At the HISS level, BaCa3Sr4Cd8 (#160) (remark: doubtful: it includes the strain energy of another functional's geometry) shows an energy of mixing from BaSrCd2 and CaSrCd2 in the R3m structure of -1.583 meV/atom.